Crystal; Symmetry; Case; Method; Remark; Lowest zone-center optical phonon frequency (negative if imaginary) [cm^-1]
Fe2Pd3Ni3; Pmmm; -; r2SCAN+rVV10; -; 122.2
Y2CrPt3Si4; P-4m2; -; DFT-PBEsol; -; 72.42
Ir7Sb; Fm-3m; -; GFN1-xTB (tight binding); -; 72.73
UTi2; Fd-3m; -; DFT-r2SCAN; -; 62.07
Ni7Au2; P-31m; -; MACE-MPA-0 (machine-learned potential); -; 62.93
Pu; Fddd; +2.4% biaxial strain in the (010) plane; DFT-r2SCAN; doubtful; 115.0
Ca2GaSe4; P21/c; -; PET-OMat-S (machine-learned potential); -; 26.22
Ca2Zn4AlSi3; C222; -; PET-OMat-S (machine-learned potential); -; -86.19
monoclinic benzene (C6H6); P21/c; -; rVV10; -; 41.05
Mn5FeCo6; Cmmm; -; MACE-MPA-0 (machine-learned potential); -; 117.1
TiCo2NiSi5; P3m1; -; MACE-MPA-0 (machine-learned potential); -; 69.64
SnMgSSe; -; two-dimensional structure; vdW-DF-cx; -; 32.05